Computed values

According to r2SCAN, CdZrZn₂ [P4/mmm, no. 123] has a resistivity times mean free path, ρλ (in the basal plane) of 11.11 10⁻¹⁶ Ω m² and a resistivity times mean free path, ρλ (along c) of 13.56 10⁻¹⁶ Ω m². According to PBEsol, Ga2AlNP2 [Imm2] (at 2 GPa) (remark: without LO-TO splitting) has a highest zone-center phonon of 550 cm⁻¹. At the v2-sregTM level, Hf₂TaSe₄Te₂ [P3m1, no. 156] (-1% axial strain in the [1-100] direction) shows a density of states within about 0.2 eV of the Fermi level of 0.376 states/eV per atom. At the PBEsol level, InAl₄N₅ [R-3m, no. 166] (-0.8% biaxial strain parallel to (0001)) shows an energy relative to the unstrained cell of 2.412 meV/atom and a mean in-plane stress, positive in tension of -5.149 GPa. According to r²SCAN+SOC, VMo₂W₃ [P4/mmm, no. 123] (at the lattice parameters of VNb₂W₃) has a calculated band gap of 0.00 eV. At the optB86b-vdW level, Al₃AsSb₂ [I-4m2, no. 119] (-3.6% biaxial strain parallel to (001)) shows a volume of 26.5 Å³ per atom. According to r2SCAN, V₃Ge₂Sn [P3m1, no. 156] (remark: doubtful) has a density of states within about 0.4 eV of the Fermi level of 0.658 states/eV per atom, a spin polarisation near the Fermi level of 30.28 % and a largest spin moment on one atom of 2.916 μB. According to r2SCAN, GdIrSi₃ [I4mm, no. 107] has a volume of 17.2 Å³ per atom. At the PET-OMAD-S (machine-learned potential) level, stannite Cu₂CdSnS₄ [I-42m, no. 121] shows a bulk modulus of 72 GPa. According to r2SCAN, YAgS₂ [P-42₁m, no. 113] has a density of 4.942 g/cm³, a mean distance to the nearest neighbour of 2.636 Å, a lattice constant a of 6.545 Å, a lattice constant c of 4.092 Å and a mean distance from the S site to its 5 nearest neighbours of 2.699 Å. According to PBEsol, palladosilicide (Pd₂Si) (remark: without LO-TO splitting) has a highest zone-center phonon of 368 cm⁻¹. At the PBEsol+SOC level, Ti₂AuAgAl₂ [P-6m2, no. 187] (remark: doubtful: it includes the strain energy of another functional's geometry) shows a formation energy of -0.38 eV per atom. At the HSE06 level, Ti₄ZnInN₂ [P-6m2, no. 187] (-1% axial strain in the [1-100] direction) (remark: without LO-TO splitting) shows a highest zone-center phonon of 622 cm⁻¹. According to MACE-MPA-0 (machine-learned potential), Hf₂TaNbN₄ [P3m1, no. 156] has a bulk modulus of 313 GPa. According to PBEsol, Zr₂WN₃ [C2/m, no. 12] has a density of states within about 0.4 eV of the Fermi level of 0.390 states/eV per atom and a highest zone-centre vibration of the computed cell of 607.4 cm⁻¹. At the MACE-MPA-0 (machine-learned potential) level, MgHg2S3 [Cc] (+3.6% uniaxial strain along [010], other dimensions held) (remark: without LO-TO splitting) shows a highest zone-center phonon of 290 cm⁻¹.